Relaxed structures from a DFT study of N on C's site next to interstitial N in SiC (P63mc)

They can include metastable forms and reference structures, such as a clean host or a free molecule. Learned potentials proposed many of the starting structures, and made any amorphous part.

A periodic cell (C79N2Si80), relaxed in HSE06:
161
Lattice="-6.1558 10.6622 0 7.6948 -2.6655 -10.0772 -12.3116 -5.3311 0" pbc="T T T"
Si -6.194 -0.06 -10.073
Si -3.076 -0.05 -10.076
Si 0.022 -0.04 -10.065
Si 3.078 0.012 -10.075
Si -7.678 2.654 -10.071
Si 1.516 2.664 -10.069
Si 3.065 5.328 -10.074
Si -4.674 2.486 -9.986
Si -1.487 2.496 -9.984
C -3.076 5.302 -8.26
C -6.155 -5.33 -8.19
C -3.076 -5.335 -8.192
C -7.703 -2.671 -8.189
C -4.619 -2.667 -8.192
C -1.533 -2.673 -8.192
C 1.544 -2.666 -8.188
C 4.62 -2.658 -8.191
C -9.241 -0.004 -8.184
C -6.177 -0.014 -8.186
C -3.072 -0.013 -8.19
C 0.014 -0.016 -8.173
C 3.079 0 -8.183
C -10.775 2.664 -8.191
C -7.699 2.659 -8.183
C 1.537 2.66 -8.178
C -6.149 5.325 -8.194
C -0.006 5.33 -8.192
C -4.648 2.617 -8.129
C -1.508 2.62 -8.127
Si -4.616 -6.221 -7.561
Si -6.16 -3.554 -7.563
Si -3.075 -3.557 -7.567
Si 0.006 -3.56 -7.559
Si -7.706 -0.899 -7.55
Si -4.623 -0.882 -7.574
Si -1.532 -0.899 -7.553
Si 4.618 -0.885 -7.554
Si -9.241 1.775 -7.554
Si 3.078 1.774 -7.55
Si -7.693 4.439 -7.561
Si -4.619 4.423 -7.579
Si -1.536 4.424 -7.577
Si 1.533 4.44 -7.555
Si -3.074 7.098 -7.576
Si -0.002 7.108 -7.559
Si 1.55 -0.896 -7.543
Si -6.184 1.755 -7.524
Si -3.077 1.755 -7.531
Si 0.023 1.753 -7.516
C -7.692 -6.218 -5.661
C -9.231 -3.555 -5.655
C -6.155 -3.548 -5.672
C -3.079 -3.546 -5.676
C -10.776 -0.89 -5.659
C -7.699 -0.89 -5.656
C -4.619 -0.85 -5.699
C -1.537 -0.887 -5.657
C 1.547 -0.891 -5.65
C -12.311 1.778 -5.664
C -9.239 1.778 -5.658
C -3.077 1.782 -5.65
C -10.772 4.443 -5.667
C -7.696 4.447 -5.666
C -4.616 4.446 -5.676
C -1.543 4.444 -5.676
C -6.156 7.109 -5.664
C -3.076 7.101 -5.677
C -6.173 1.781 -5.644
C 0.012 1.769 -5.634
Si -4.617 -2.616 -5.103
Si -9.227 -5.33 -5.027
Si -6.153 -5.329 -5.045
Si -10.766 -2.666 -5.026
Si -7.692 -2.666 -5.035
Si -1.54 -2.665 -5.039
Si -9.237 0 -5.035
Si -6.162 0.011 -5.04
Si -3.077 0.012 -5.043
Si 0.006 -0.006 -5.024
Si -10.775 2.668 -5.033
Si -7.705 2.673 -5.03
Si -4.623 2.671 -5.041
Si -1.535 2.669 -5.038
Si -9.235 5.335 -5.049
Si -6.158 5.334 -5.04
Si -3.08 5.328 -5.045
Si -0.004 5.332 -5.043
Si -4.614 7.992 -5.041
Si -1.539 7.995 -5.042
C -4.615 -2.554 -3.26
C -12.314 0.003 -3.152
C -6.161 0.031 -3.158
C -3.071 0.034 -3.159
C -13.85 2.669 -3.152
C -4.622 2.683 -3.152
C -1.535 2.681 -3.151
C -12.292 5.343 -3.15
C -9.254 5.347 -3.154
C -3.085 5.336 -3.155
C -4.617 7.997 -3.151
C -9.218 -5.327 -3.137
C -10.766 -2.663 -3.141
C -7.686 -2.663 -3.142
C -9.233 0.002 -3.146
C 0.006 0.001 -3.139
C -10.775 2.668 -3.139
C -7.707 2.684 -3.146
C -6.171 5.341 -3.145
C -7.7 8.003 -3.146
Si -10.772 6.351 -2.68
Si -10.761 -4.443 -2.514
Si -7.666 -4.443 -2.506
Si -12.307 -1.772 -2.518
Si -9.226 -1.778 -2.514
Si -6.157 -1.738 -2.541
Si -3.073 -1.734 -2.544
Si -13.857 0.887 -2.521
Si -10.774 0.886 -2.518
Si -7.699 0.906 -2.52
Si -4.617 0.91 -2.523
Si -1.53 0.907 -2.521
Si -15.388 3.553 -2.517
Si -12.308 3.556 -2.504
Si -9.245 3.566 -2.501
Si -6.164 3.564 -2.516
Si -3.08 3.561 -2.521
Si -7.724 6.225 -2.51
Si -4.627 6.222 -2.519
Si -6.157 8.885 -2.516
N -10.767 6.804 -1.053
C -10.755 -4.451 -0.62
C -12.301 -1.78 -0.625
C -9.218 -1.798 -0.622
C -6.183 -1.686 -0.642
C -3.042 -1.671 -0.643
C -13.874 0.849 -0.627
C -10.772 0.854 -0.625
C -7.695 0.884 -0.626
C -4.615 0.914 -0.626
C -1.514 0.921 -0.628
C -12.358 3.439 -0.61
C -15.397 3.541 -0.622
C -9.197 3.455 -0.609
C -6.16 3.556 -0.618
C -3.08 3.551 -0.625
C -13.787 6.192 -0.605
C -7.762 6.202 -0.606
C -4.639 6.216 -0.622
C -6.167 8.876 -0.622
N -10.777 5.603 -0.346
Si -10.767 8.202 -0.07
Si -13.841 -2.651 -0.002
Si -10.763 -2.673 -0.002
Si -7.663 -2.669 -0.004
Si -12.316 -0.013 -0.003
Si -9.225 -0.018 -0.003
Si -6.165 0.043 -0.001
Si -3.052 0.063 -0.004
Si -18.462 5.33 -0.002
Si -3.099 5.316 0
Si -7.723 8.004 -0.003

A periodic cell (C79N2Si80, charge +2), relaxed in HSE06:
161
Lattice="-6.1558 10.6622 0 7.6948 -2.6655 -10.0772 -12.3116 -5.3311 0" pbc="T T T"
Si -7.686 -2.665 -10.067
Si -9.236 0.006 -10.075
Si -6.164 -0.003 -10.076
Si -0.004 -0.041 -10.072
Si 3.099 -0.021 -10.07
Si -4.63 2.655 -10.074
Si -1.699 2.48 -9.958
Si 1.695 2.521 -9.92
C 0.006 5.289 -8.261
C -6.156 -5.332 -8.19
C -3.077 -5.33 -8.192
C -7.69 -2.671 -8.179
C -4.619 -2.67 -8.188
C -1.539 -2.665 -8.192
C 1.543 -2.671 -8.191
C 4.62 -2.672 -8.198
C -9.237 0 -8.194
C -6.161 -0.003 -8.188
C -3.092 -0.009 -8.187
C 0.003 -0.008 -8.187
C 3.087 -0.01 -8.181
C -10.771 2.666 -8.2
C -7.697 2.663 -8.195
C -4.622 2.66 -8.186
C -6.153 5.331 -8.192
C -3.07 5.327 -8.199
C -1.566 2.625 -8.114
C 1.581 2.624 -8.086
Si -4.618 -6.217 -7.564
Si -6.15 -3.558 -7.553
Si -3.079 -3.554 -7.571
Si 0.002 -3.554 -7.573
Si -7.694 -0.891 -7.554
Si -4.628 -0.898 -7.557
Si -1.545 -0.886 -7.574
Si 1.547 -0.897 -7.556
Si 4.627 -0.896 -7.552
Si -9.232 1.778 -7.561
Si -6.165 1.774 -7.558
Si -7.694 4.439 -7.571
Si -4.616 4.439 -7.567
Si -1.548 4.43 -7.567
Si 1.556 4.432 -7.556
Si -3.075 7.104 -7.563
Si 0.004 7.105 -7.576
Si 3.12 1.749 -7.499
Si -3.116 1.754 -7.518
Si 0.004 1.751 -7.52
C -7.689 -6.224 -5.659
C -6.15 -3.556 -5.658
C -3.071 -3.547 -5.661
C -10.776 -0.886 -5.668
C -7.697 -0.89 -5.661
C -4.621 -0.889 -5.661
C -1.541 -0.862 -5.677
C 1.542 -0.886 -5.66
C -12.312 1.766 -5.683
C -9.235 1.777 -5.668
C -6.16 1.778 -5.663
C -10.776 4.44 -5.673
C -7.695 4.44 -5.677
C -4.614 4.446 -5.673
C -1.537 4.446 -5.674
C -6.161 7.119 -5.665
C -3.08 7.108 -5.669
C -9.216 -3.564 -5.626
C -3.093 1.78 -5.642
C 0 1.779 -5.645
Si -1.539 -2.624 -5.138
Si -10.774 2.661 -5.051
Si -9.239 5.32 -5.076
Si -6.154 5.326 -5.075
Si -4.612 8 -5.051
Si -9.224 -5.339 -5.026
Si -6.153 -5.333 -5.037
Si -10.765 -2.663 -5.035
Si -7.684 -2.664 -5.026
Si -4.62 -2.664 -5.047
Si -9.235 0.001 -5.041
Si -6.161 0.001 -5.041
Si -3.091 0.01 -5.048
Si 0.008 0.011 -5.048
Si -7.698 2.663 -5.046
Si -4.63 2.672 -5.037
Si -1.544 2.671 -5.038
Si -3.079 5.334 -5.043
Si -0.001 5.329 -5.041
Si -1.538 7.992 -5.046
N -1.539 -2.58 -3.268
C -10.771 -2.659 -3.15
C -4.591 -2.669 -3.151
C -12.318 0.005 -3.155
C -9.235 0.002 -3.153
C -6.153 0.001 -3.151
C -3.071 0.012 -3.163
C -0.009 0.011 -3.163
C -13.858 2.664 -3.156
C -10.776 2.672 -3.161
C -1.544 2.68 -3.153
C -9.223 5.351 -3.177
C -6.181 5.365 -3.177
C -4.64 7.996 -3.154
C -9.232 -5.334 -3.142
C -7.681 -2.664 -3.142
C -7.698 2.668 -3.15
C -4.628 2.686 -3.149
C -12.302 5.333 -3.146
C -3.094 5.341 -3.149
Si -7.711 6.329 -2.761
Si -10.762 -4.43 -2.521
Si -7.688 -4.442 -2.517
Si -12.311 -1.769 -2.521
Si -9.227 -1.774 -2.519
Si -6.149 -1.773 -2.515
Si -3.105 -1.732 -2.542
Si -13.857 0.89 -2.52
Si -10.777 0.888 -2.525
Si -7.697 0.884 -2.521
Si -4.628 0.903 -2.524
Si -1.54 0.913 -2.522
Si -9.234 3.548 -2.531
Si -15.39 3.556 -2.517
Si -12.316 3.553 -2.523
Si -6.173 3.566 -2.525
Si -3.084 3.566 -2.519
Si -10.762 6.214 -2.515
Si -4.636 6.221 -2.513
Si -6.125 8.932 -2.542
N -7.702 6.772 -1.115
C -3.089 -1.713 -0.659
C -6.124 8.967 -0.659
C -10.755 -4.417 -0.631
C -12.312 -1.777 -0.627
C -9.224 -1.776 -0.626
C -6.139 -1.79 -0.625
C -13.857 0.888 -0.624
C -10.786 0.86 -0.63
C -7.692 0.867 -0.627
C -4.623 0.893 -0.631
C -1.538 0.911 -0.63
C -15.397 3.549 -0.627
C -12.32 3.546 -0.627
C -9.265 3.463 -0.631
C -6.152 3.506 -0.624
C -3.083 3.56 -0.623
C -13.846 6.216 -0.624
C -10.749 6.198 -0.614
C -4.643 6.213 -0.608
C -7.699 5.756 -0.274
Si -12.29 -5.265 -0.005
Si -13.849 -2.65 0
Si -7.689 -2.668 -0.004
Si -10.764 -2.65 -0.005
Si -12.321 -0.011 -0.002
Si -9.236 -0.009 -0.007
Si -6.152 -0.012 -0.002
Si -3.084 0.05 -0.003
Si -10.813 2.613 -0.001
Si -15.388 5.332 -0.004
Si -10.759 7.989 -0.003
Si -7.676 8.226 -0.047

A periodic cell (C79N2Si80), relaxed in HSE06:
161
Lattice="-6.1558 10.6622 0 7.6948 -2.6655 -10.0772 -12.3116 -5.3311 0" pbc="T T T"
Si -3.121 -0.069 -10.072
Si 3.104 -0.044 -10.066
Si 4.599 2.669 -10.075
Si -1.6 2.483 -10.033
Si 1.595 2.492 -10.03
C -6.156 -5.325 -8.184
C -3.075 -5.321 -8.185
C -7.697 -2.666 -8.183
C -4.622 -2.669 -8.183
C -1.54 -2.663 -8.191
C 1.542 -2.67 -8.188
C 4.62 -2.658 -8.188
C -9.242 0.005 -8.199
C -6.164 0 -8.187
C -3.097 -0.013 -8.184
C 0.003 -0.01 -8.19
C 3.091 -0.011 -8.175
C -1.561 2.632 -8.158
C 1.561 2.635 -8.155
C -10.77 2.682 -8.192
C -7.697 2.668 -8.192
C -4.62 2.662 -8.189
C -6.153 5.333 -8.188
C -3.069 5.331 -8.201
C 0.003 5.326 -8.239
Si -4.616 -6.208 -7.554
Si -6.157 -3.552 -7.551
Si -0.001 -3.551 -7.56
Si -3.076 -3.547 -7.555
Si -7.703 -0.887 -7.56
Si -4.629 -0.894 -7.551
Si -1.544 -0.883 -7.571
Si 1.544 -0.893 -7.556
Si -9.236 1.782 -7.562
Si -6.161 1.778 -7.558
Si 0.001 1.766 -7.553
Si -7.694 4.445 -7.559
Si -4.612 4.442 -7.567
Si -1.54 4.429 -7.586
Si 1.542 4.431 -7.583
Si -3.073 7.107 -7.562
Si 0.003 7.115 -7.565
Si 4.625 -0.888 -7.543
Si -3.096 1.764 -7.541
Si 3.092 1.764 -7.532
C -7.689 -6.218 -5.651
C -6.151 -3.552 -5.654
C -3.067 -3.539 -5.65
C -10.777 -0.885 -5.68
C -7.698 -0.887 -5.663
C -4.621 -0.887 -5.657
C -1.54 -0.863 -5.684
C 1.54 -0.884 -5.66
C -12.313 1.777 -5.672
C -9.235 1.781 -5.666
C -6.16 1.78 -5.662
C -3.089 1.781 -5.656
C 0.001 1.784 -5.663
C -10.772 4.448 -5.664
C -7.695 4.446 -5.666
C -4.616 4.447 -5.674
C -1.538 4.447 -5.682
C -6.166 7.122 -5.655
C -3.081 7.111 -5.665
C -9.223 -3.557 -5.644
Si -1.538 -2.62 -5.072
Si -9.23 -5.332 -5.03
Si -6.151 -5.329 -5.029
Si -10.77 -2.66 -5.045
Si -7.689 -2.663 -5.031
Si -4.613 -2.662 -5.035
Si -9.239 0.002 -5.045
Si -6.16 0.003 -5.037
Si -3.083 0.012 -5.045
Si 0.002 0.016 -5.048
Si -10.774 2.667 -5.041
Si -7.697 2.669 -5.034
Si -4.622 2.671 -5.038
Si -1.542 2.672 -5.048
Si -9.233 5.334 -5.044
Si -6.154 5.334 -5.049
Si -3.079 5.333 -5.044
Si -0.003 5.33 -5.049
Si -4.619 8.001 -5.041
Si -1.541 7.996 -5.039
N -1.536 -2.521 -3.274
C -10.769 -2.655 -3.155
C -12.32 0.002 -3.159
C -9.236 0 -3.155
C -3.07 0.011 -3.161
C -0.003 0.019 -3.162
C -13.864 2.666 -3.151
C -10.781 2.659 -3.155
C -4.618 2.667 -3.154
C -1.542 2.68 -3.158
C -9.244 5.327 -3.169
C -6.145 5.329 -3.173
C -3.089 5.338 -3.151
C -9.234 -5.329 -3.143
C -7.68 -2.665 -3.144
C -4.58 -2.667 -3.144
C -6.151 -0.002 -3.148
C -7.697 2.664 -3.141
C -12.303 5.333 -3.141
C -4.651 7.999 -3.148
Si -10.768 -4.427 -2.522
Si -7.687 -4.444 -2.515
Si -12.313 -1.771 -2.523
Si -9.226 -1.774 -2.52
Si -6.137 -1.777 -2.514
Si -3.054 -1.754 -2.537
Si -13.86 0.888 -2.52
Si -10.782 0.882 -2.522
Si -7.695 0.883 -2.518
Si -4.614 0.894 -2.52
Si -1.539 0.911 -2.524
Si -9.241 3.541 -2.501
Si -6.156 3.547 -2.499
Si -15.405 3.556 -2.515
Si -12.316 3.55 -2.518
Si -3.085 3.561 -2.52
Si -7.693 6.091 -2.476
Si -10.751 6.214 -2.508
Si -4.639 6.219 -2.512
Si -6.174 8.915 -2.539
N -7.68 6.965 -1.062
C -10.745 -4.397 -0.628
C -12.314 -1.779 -0.626
C -9.221 -1.776 -0.626
C -6.138 -1.795 -0.624
C -3.105 -1.664 -0.644
C -10.799 0.841 -0.627
C -13.865 0.886 -0.623
C -7.693 0.853 -0.625
C -4.617 0.884 -0.628
C -1.538 0.923 -0.627
C -9.293 3.412 -0.614
C -6.106 3.428 -0.614
C -12.322 3.541 -0.623
C -15.404 3.551 -0.625
C -3.081 3.558 -0.622
C -7.697 5.591 -0.636
C -13.84 6.214 -0.622
C -10.735 6.196 -0.616
C -4.659 6.208 -0.617
C -6.118 9.021 -0.646
Si -12.282 -5.245 -0.004
Si -7.685 -2.67 -0.002
Si -13.852 -2.646 0.001
Si -10.76 -2.641 -0.001
Si -12.33 -0.016 0.001
Si -9.237 -0.011 -0.005
Si -6.148 -0.016 -0.003
Si -3.09 0.058 -0.001
Si -7.694 2.618 -0.003
Si -13.865 2.664 -0.001
Si -15.387 5.335 -0.003
Si -12.302 5.323 -0.001
Si -10.739 7.993 -0.011
Si -4.647 8.005 -0.011
Si -7.687 8.264 -0.026

A periodic cell (C79N2Si80, charge +1, net moment 1 μB), relaxed in HSE06:
161
Lattice="-6.1558 10.6622 0 7.6948 -2.6655 -10.0772 -12.3116 -5.3311 0" pbc="T T T"
Si -3.081 -0.052 -10.072
Si 0.021 -0.027 -10.067
Si -7.694 2.652 -10.073
Si 1.531 2.665 -10.066
Si -0.013 5.346 -10.074
Si 3.067 5.328 -10.075
Si -4.742 2.462 -9.982
Si -1.42 2.508 -9.934
C -3.069 5.302 -8.259
C -6.154 -5.329 -8.192
C -3.075 -5.334 -8.193
C -7.7 -2.67 -8.19
C -4.618 -2.667 -8.193
C -1.533 -2.672 -8.193
C 1.543 -2.667 -8.193
C 4.621 -2.659 -8.194
C -9.239 -0.003 -8.186
C -6.172 -0.012 -8.19
C -3.073 -0.012 -8.19
C 0.01 -0.011 -8.177
C 3.078 0.001 -8.187
C -10.773 2.665 -8.193
C -7.698 2.66 -8.186
C 1.54 2.662 -8.178
C -6.149 5.325 -8.196
C -0.002 5.332 -8.19
C -4.634 2.624 -8.138
C -1.505 2.626 -8.104
Si -4.616 -6.22 -7.565
Si -6.159 -3.555 -7.565
Si -3.075 -3.556 -7.568
Si 0.005 -3.558 -7.56
Si -7.705 -0.899 -7.553
Si -4.623 -0.887 -7.572
Si -1.532 -0.9 -7.552
Si 4.617 -0.884 -7.559
Si -9.241 1.774 -7.556
Si 3.081 1.774 -7.551
Si -7.694 4.441 -7.562
Si -4.619 4.433 -7.576
Si -1.528 4.436 -7.562
Si 1.538 4.441 -7.552
Si -3.072 7.105 -7.575
Si 0.001 7.112 -7.559
Si 1.549 -0.895 -7.548
Si -3.074 1.748 -7.522
Si -6.188 1.754 -7.526
Si 0.035 1.751 -7.504
C -7.697 -6.22 -5.666
C -9.231 -3.555 -5.657
C -6.155 -3.55 -5.672
C -3.079 -3.546 -5.676
C -10.775 -0.89 -5.659
C -7.698 -0.89 -5.659
C -4.619 -0.856 -5.692
C -1.537 -0.887 -5.658
C 1.544 -0.891 -5.656
C -12.312 1.778 -5.665
C -9.237 1.778 -5.661
C -10.773 4.442 -5.67
C -7.697 4.447 -5.667
C -4.616 4.445 -5.678
C -1.542 4.445 -5.67
C -6.156 7.109 -5.667
C -3.078 7.1 -5.68
C -6.169 1.783 -5.649
C -3.077 1.781 -5.648
C 0.013 1.769 -5.63
Si -6.159 -5.334 -5.061
Si -4.617 -2.624 -5.102
Si -9.237 5.336 -5.058
Si -9.23 -5.331 -5.033
Si -10.764 -2.665 -5.025
Si -7.693 -2.667 -5.039
Si -1.539 -2.665 -5.042
Si -9.236 0 -5.037
Si -6.162 0.009 -5.043
Si -3.076 0.009 -5.041
Si 0.006 -0.007 -5.024
Si -10.775 2.666 -5.041
Si -7.706 2.673 -5.035
Si -4.622 2.672 -5.039
Si -1.534 2.67 -5.035
Si -6.159 5.335 -5.042
Si -3.081 5.329 -5.044
Si -0.002 5.333 -5.041
Si -4.615 7.993 -5.044
Si -1.541 7.993 -5.048
C -4.616 -2.568 -3.24
C -12.315 0.002 -3.153
C -6.162 0.03 -3.159
C -3.073 0.031 -3.159
C -13.856 2.665 -3.158
C -4.624 2.682 -3.153
C -1.536 2.679 -3.15
C -12.307 5.332 -3.159
C -3.088 5.335 -3.156
C -9.262 5.351 -3.154
C -4.618 7.996 -3.154
C -9.224 -5.329 -3.142
C -10.766 -2.663 -3.141
C -7.688 -2.665 -3.144
C -9.233 0.001 -3.148
C 0.004 0 -3.141
C -10.775 2.665 -3.145
C -7.708 2.685 -3.148
C -6.174 5.341 -3.147
C -7.699 8.001 -3.147
Si -10.798 6.333 -2.718
Si -10.766 -4.442 -2.517
Si -7.68 -4.445 -2.517
Si -12.307 -1.772 -2.519
Si -9.229 -1.777 -2.516
Si -6.164 -1.737 -2.546
Si -3.065 -1.735 -2.546
Si -13.858 0.884 -2.525
Si -10.775 0.883 -2.521
Si -7.702 0.905 -2.525
Si -4.618 0.909 -2.525
Si -1.53 0.906 -2.522
Si -12.316 3.543 -2.526
Si -15.392 3.551 -2.522
Si -9.247 3.565 -2.52
Si -6.164 3.565 -2.519
Si -3.08 3.561 -2.521
Si -7.722 6.226 -2.515
Si -4.627 6.222 -2.521
Si -6.155 8.885 -2.518
N -10.8 6.748 -1.028
C -10.758 -4.448 -0.624
C -12.301 -1.778 -0.626
C -9.215 -1.795 -0.624
C -6.173 -1.705 -0.646
C -3.034 -1.68 -0.646
C -13.87 0.852 -0.63
C -10.77 0.859 -0.627
C -7.7 0.891 -0.63
C -4.615 0.912 -0.628
C -1.515 0.919 -0.63
C -12.35 3.446 -0.627
C -15.397 3.542 -0.626
C -9.224 3.494 -0.617
C -6.163 3.56 -0.621
C -3.081 3.552 -0.627
C -13.799 6.191 -0.611
C -7.752 6.212 -0.604
C -4.635 6.218 -0.624
C -6.162 8.879 -0.624
N -10.777 5.657 -0.252
Si -10.746 8.219 -0.057
Si -12.307 -5.33 -0.003
Si -13.841 -2.65 -0.003
Si -10.764 -2.671 -0.003
Si -7.668 -2.67 -0.001
Si -12.316 -0.013 -0.004
Si -9.226 -0.017 -0.002
Si -6.161 0.044 -0.002
Si -3.051 0.065 -0.004
Si -13.893 2.605 0
Si -4.616 2.678 0.001
Si -3.095 5.317 -0.001
